DFT results

Q: What does PBEsol give for ZrNbCGa (space group P-3m1)?
A: The N(E) within ~0.2 eV of E$_{F}$ is 0.291 states/eV per atom, the modulus of rigidity (Hill average) is 108.8 GPa, the E$_{Hill}$ is 266.5 GPa, the single-crystal elastic constant C11 is 312.1 GPa, the single-crystal elastic constant C12 is 87.26 GPa and the single-crystal elastic constant C13 is 98.24 GPa.

Q: What does LDA give for cubic InZnMg (space group F$\bar{4}$3m) (in the unit cell of MgAuIn)?
A: The N(E) within ~0.2 eV of E$_{F}$ is 0.335 states/eV per atom and the ⟨v$_{F}$⟩ is 10.63 10⁵ m/s.

Task: estimate the r²SCAN-L result for orthorhombic MgZr$_{3}$ (space group Pmmm) (in the unit cell of Zr$_{3}$Zn).
Answer: N(E) within ~0.2 eV of E$_{F}$ 1.014 states/eV per atom

Task: estimate the HSE06 result for orthorhombic Pd$_{5}$Zr (space group Cmmm).
Answer: N(E) within ~0.2 eV of E$_{F}$ 0.239 states/eV per atom

Q: What does r2SCAN give for rhombohedral GaCuNiLa (space group R3m) (-3% strain applied along the [1$\bar{1}$00] axis)?
A: The N(E) within ~0.2 eV of E$_{F}$ is 0.687 states/eV per atom, the ⟨v$_{F}$⟩ is 4.041 10⁵ m/s, the E$_{strain}$ is 6.438 meV atom⁻¹ and the uniaxial stress σ (positive in tension) is -3.720 GPa.

Q: What does LDA give for rhombohedral Al$_{5}$N$_{3}$As$_{2}$ (space group R3m) (in the unit cell of Ga$_{5}$N$_{3}$As$_{2}$)?
A: The N(E) within ~0.2 eV of E$_{F}$ is 0.148 states/eV per atom.

Task: estimate the HISS result for ScNb2Si (space group P4/mmm).
Answer: N(E) within ~0.2 eV of E$_{F}$ 0.589 states/eV per atom

Q: What does r²SCAN+D3(BJ) give for NbW (space group Cmme)?
A: The N(E) within ~0.2 eV of E$_{F}$ is 0.628 states/eV per atom, the ⟨v$_{F}$⟩ is 6.161 10⁵ m/s, the Drude plasma energy ħω_p averaged over directions is 7.221 eV, the (ρλ)_avg over directions is 7.590 10⁻¹⁶ Ω m² and the total-energy difference E − E_Cmmm is 5.66 meV atom⁻¹.

Q: What does HSE06 give for tetragonal SnAgAu$_{2}$ (space group P4/mmm)?
A: The N(E) within ~0.2 eV of E$_{F}$ is 0.233 states/eV per atom and the ⟨v$_{F}$⟩ is 12.05 10⁵ m/s.

Task: estimate the HISS result for TiMo2NbC2 (space group Pm).
Answer: N(E) within ~0.2 eV of E$_{F}$ 0.304 states/eV per atom

Q: What does r2SCAN give for orthorhombic Ir$_{5}$Ta (space group Cmmm) (+1.5% (001) biaxial strain, out-of-plane dimension fixed)?
A: The N(E) within ~0.2 eV of E$_{F}$ is 0.585 states/eV per atom, the E$_{strain}$ is 16.22 meV atom⁻¹ and the mean biaxial stress (tension positive) is 11.28 GPa.

Q: What does HISS+SOC give for rhombohedral Sn$_{2}$Ni$_{3}$Cu$_{2}$ (space group R$\bar{3}$m)?
A: The N(E) within ~0.2 eV of E$_{F}$ is 0.324 states/eV per atom.